r2SCAN+rVV10 run on amorphous Al2O3 film surface with an areal OH density of 7.2/nm², reaction CoCp(CO)2 → Co(CO)2* + C5H5* (CoCp(CO)2 = dicarbonyl(cyclopentadienyl)cobalt), 1.11 nm² cell (remark: this method missed its lab check on barriers; a higher saddle may lie on the way; includes a surface proton's move; one patch of a glass that a learned potential made; other bonds change too; the saddle covers only part of the step; the slab has a lower form) finished: barrier height measured from the adsorbed state = 2.23 eV
HSE run on sphalerite zinc(II) selenide, F_Se (remark: this method missed its lab check) finished: q_max (stable charge states) = 1 e, lowest charge state that is stable = -1 e
r²SCAN run on a-InGaZnO (In:Ga:Zn = 1:1:2), Ga atom (bonded to 4 O; 3.44 Å from the defect) at an O vacancy holding one H (charge +1; as H on metal; the missing O was bonded to 2 In and 2 Zn; nearest metals Zn at 1.9 Å, In at 2.1 Å, In at 2.5 Å, Zn at 3.0 Å and Ga at 3.4 Å) (remark: not checked against measurements; a learned potential made the glass; without the cell's charged background, about 0.2 eV higher per unit of positive charge; with the core hole its sign may differ) finished: Ga 1s binding energy shift in the initial-state approximation, relative to the Ga mean in the pristine film = 0.26 eV, Ga 1s binding energy shift in the initial-state approximation, relative to the same atom without the defect = 0.14 eV
RPBE on rescaled rev-vdW-DF2 geometries run on NiAl(110) slab with one Sn atom substituted at the Al site 2.1 Å below its Al/Ni-terminated surface (remark: the same calculation in rev-vdW-DF2 missed its lab check on pure metals) finished: substitution energy E_sub (Sn from solid α-Sn, Al to solid Al) = 1.60 eV, segregation energy E_seg with respect to the same type of site at a depth of 4.2 Å (negative if this site is favoured) = -0.06 eV
GGA-PBEsol run on Si/Mo(110) (single adatom) (remark: not checked against measurements) finished: atomic adsorption energy with respect to the isolated atom (negative means binding) = -5.924 eV
r2SCAN+rVV10 run on a free-standing (011) film of 8 cation layers cut from polar orthorhombic (Pca21) HfO2, polar axis c, with 1 × (O replaced by NH) on each face per 37 Å² cell (remark: not checked against measurements; it may have no barrier to the lower form; sensitive to the arrangement of H; only metastable; the k-mesh can miss a band edge) finished: ionisation energy of the positively polarised face = 4.95 eV, ionisation energy at the polarisation's negative face = 6.24 eV, E_vac − E_CBM at the positive polar face = 1.66 eV, depth of the conduction band minimum below the vacuum level of the negative polar face = 2.95 eV, calculated band gap (counting any surface states) = 3.29 eV
PBE0-D3(BJ)/SMD//B3LYP-D4 run on the aqueous cleavage of the Si-O bond of Si(OH)3-OSi(OH)3 (a cluster model of SiO2) by NH3, 3 further explicit waters, etchant at 1 mol/L, associative path (remark: this method missed its lab check) finished: ΔG(separated reactants → reactant complex) at 25 °C = 1.0 kJ mol⁻¹, relative Gibbs energy of TS1 (Si-N formation, 25 °C, separated reactants taken as zero) = 40.7 kJ mol⁻¹, free energy ΔG of the reaction intermediate referenced to infinitely separated reactants (adduct, 25 °C) = 26.7 kJ mol⁻¹, G_rel(TS2) at 25 °C (Si–O bond rupture, isolated reactants = 0) = 92.2 kJ mol⁻¹, Gibbs free energy of the product complex relative to the separated reactants at 25 °C = 42.2 kJ mol⁻¹
r2SCAN+rVV10 run on capacitor at V = 0 (film: wurtzite Ga0.67Sc0.33N (0001), both electrodes: NbN (111) with N termination), 8 cation planes thick, ordered alloy with zigzag chains of the rarer cation, rock-salt NbN strained to fit the film, abrupt single-domain model (remark: not checked against measurements) finished: average out-of-plane polar displacement of cations relative to anions in the bulk = 0.58 Å
r2SCAN ΔSCF on r2SCAN+rVV10 geometries run on bare TiN(100) surface, O atom (in C5H9O2; bonded to C, and to Ti of the surface; one of 2 alike) of reacted tBuCOOH (split into C5H9O2 (on Ti) and H (on Ti)), coverage 0.86 per nm² (remark: its lab check passed, but had no case like this; other products may be lower) finished: EB(O 1s) (EF = 0, calibrated to one experimental line) = 532.02 eV
RPBE run on C54-titanium disilicide, B_Si-V_Si associate, in the lowest form on its migration path (remark: a rival form or path lies close; not checked against measurements) finished: algebraically smallest eigenvalue of Pij, the elastic dipole tensor (positive if the crystal expands) = -7.1 eV, intermediate eigenvalue of the elastic dipole tensor (positive for lattice expansion) = -6.9 eV, largest eigenvalue of the defect force-dipole tensor (positive when the defect expands the lattice) = -0.6 eV
r2SCAN ΔSCF on r2SCAN+rVV10 geometries run on a-SiO2 with CH3 bonded to surface Si at 4.1 groups/nm², C atom (in a molecule with no bond to the surface; bonded to H, 2 C and Hf; one of 5 alike) of intact adsorbed HfCp(NMe2)3, coverage 0.69 per nm² (remark: not checked against measurements; one small patch, and a learned potential made the glass) finished: C 1s XPS chemical shift vs. C bonded to H, 2 C and Hf in the free HfCp(NMe2)3 molecule = -0.78 eV, initial-state part of the C 1s shift (relative to C bonded to H, 2 C and Hf in gaseous HfCp(NMe2)3) = -0.17 eV, final-state (screening) part of the C 1s shift (relative to C bonded to H, 2 C and Hf in gaseous HfCp(NMe2)3) = -0.61 eV
transition-state theory on rev-vdW-DF2//r2SCAN+rVV10 (no better than guessing on published processes) run on bare Cu(111) versus methylated amorphous SiO2 (a model of SiOCH), with 2.8 Si-CH3 and 1.4 OH per nm², initial uptake of RuO4 after the inhibitor 2,2,6,6-tetramethyl-3,5-heptanedione (enol) (100 Pa; a full layer wherever it stays), precursor at 10 Pa (remark: this method missed its lab check on sticking probabilities; first steps on ideal surfaces, not a film's selectivity; one patch of a glass that a learned potential made; the slab may have a lower form; this approach missed its lab check on selectivity; uptake on Cu(111) may be too high; uptake on SiOCH may be too low) finished: log10 of the relative uptake rate on Cu(111) versus SiOCH at 150 °C = 13.8, log10 of the relative uptake rate on Cu(111) versus SiOCH at 250 °C = 11.9, log10 of the relative uptake rate on Cu(111) versus SiOCH at 350 °C = 10.6
LAK run on TaPt2 (Cmcm), r2SCAN structure, axes c < b < a finished: product of bulk resistivity and electron mean free path for current along a, with constant mean free path = 19.9 ×10⁻¹⁶ Ω m², ρ₀λ product along b (constant mean free path approximation) = 16.0 ×10⁻¹⁶ Ω m², ρ₀λ product along c (constant mean free path approximation) = 13.6 ×10⁻¹⁶ Ω m², resistivity-mean free path product ρλ in the constant-λ approximation (from the orientationally averaged conductivity) = 16.1 ×10⁻¹⁶ Ω m²
r²SCAN run on a-InGaZnO (In:Ga:Zn = 5:1:6), In atom (bonded to 5 O; 3.09 Å from the defect) at interstitial H (charge -1; as a hydroxyl; nearest metals Zn at 2.3 Å, In at 2.6 Å, In at 2.8 Å, Zn at 2.9 Å and In at 2.9 Å) (remark: such values missed their lab check, which had only other elements; a learned potential made the glass; it may ionize in a larger cell; metals trap two of the electrons, and in HSE06 such forms are almost never as stable as charge +1; the sign means little, as η is near 1) finished: quadrupole coupling constant C_Q of ¹¹⁵In = 252 MHz, η (EFG) = 0.97
ωB97X-D3(BJ) run on gaseous SiCl3(acac), name: (acetylacetonato)trichlorosilane finished: distance from the Si centre to the nearest ligand Cl atom = 2.057 Å, center-to-ligand d_max(Si–Cl) = 2.111 Å, distance from the Si centre to the nearest ligand O atom = 1.717 Å, center-to-ligand d_max(Si–O) = 1.885 Å, smallest Cl–Si–Cl bond angle = 95 °, largest Cl–Si–Cl bond angle = 122 °
LAK on r2SCAN geometries run on amorphous In-Ga-Zn oxide (In:Ga:Zn = 5:1:3), Zn atom (bonded to 4 O; 2.26 Å from the defect) at interstitial H (charge -1; as a hydroxyl; nearest metals Zn at 2.3 Å, Zn at 2.6 Å, Zn at 2.6 Å, In at 2.7 Å and Ga at 3.0 Å) (remark: such values missed their lab check; a learned potential made the glass; it may ionize in a larger cell; metals trap two of the electrons, and in HSE06 such forms are almost never as stable as charge +1) finished: ⁶⁷Zn quadrupole coupling constant (C_Q) = -28.3 MHz